MgPt3O4(011) surface (Cmmm); r2SCAN; surface formation energy 1.58 J/m²
Ti3W5Co2 (P4/mmm), (105) surface; r2SCAN; surface formation energy 2.83 J/m²
Mg3Sb2S(10-11) surface (P-6m2); r²SCAN+rVV10 (remark: perhaps lowered by a distortion); surface formation energy 0.35 J/m²
Sr2Ca2MnTiGe2O12(1-10) surface (P1); r2SCAN; surface formation energy 1.31 J/m²
TiFeIrSi (F-43m), (210) surface; r2SCAN; surface formation energy 2.30 J/m²
aluminum oxychloride(001) surface (Pmmn); r2SCAN; surface formation energy 0.03 J/m²
InCrO3(01-12) surface (R3c); r2SCAN (remark: may be polar); surface formation energy 1.56 J/m²
ordered Hg0.75Zn0.25Te(101) surface (I-42m); r²SCAN+rVV10; surface formation energy 0.36 J/m²
La3Pt2Au3Bi (P-62m), (30-31) surface; PBEsol (remark: perhaps lowered by a distortion); surface formation energy 0.95 J/m²
Zr2Mn3Ge(0001) surface (P6_3/mmc); r2SCAN; surface formation energy 2.20 J/m²
MnFeB2 (Amm2), (001) surface; r2SCAN; surface formation energy 2.55 J/m²
Ce3HfO8(221) surface (Pm-3m); r2SCAN; surface formation energy 1.00 J/m²
indium vanadate(010) surface (P-1); r2SCAN; surface formation energy 0.64 J/m²
La4Mn3CuSi4B12 (C222), (021) surface; r2SCAN; surface formation energy 1.41 J/m²
Fe6CN3(001) surface (P1); r2SCAN; surface formation energy 1.15 J/m²
VRuAs (F-43m), (331) surface; r2SCAN (remark: may be polar); surface formation energy 1.87 J/m²